{"compound": "ordered Hg0.5Zn0.5S", "space_group": "Pmc21", "method": "r2SCAN", "bulk modulus [GPa]": 67}